tetragonal Al<sub>4</sub>AsP<sub>3</sub> [#121], +0.5% (001) biaxial strain by DFT (LDA) (remark: doubtful) => electron effective mass 0.31 electron masses
monoclinic CdS<sub>3</sub>SeZn<sub>3</sub> [#6] by WC => electron effective mass 0.13 electron masses
tetragonal GeO<sub>2</sub>Zn [#129] by rev-vdW-DF2 => electron effective mass 0.51 electron masses
Ga7AlAs8 [Cm] by DFT-PBE => electron effective mass 0.02 electron masses